{"formula": "GaInSe₂", "sg": "No. 23", "xc": "PET-OMAD-S (machine-learned potential)", "E_f [eV/atom]": -0.41}
{"formula": "Co₄KSbO₇", "sg": "No. 36", "xc": "r²SCAN", "magnetic moment [μB per atom]": 0.00}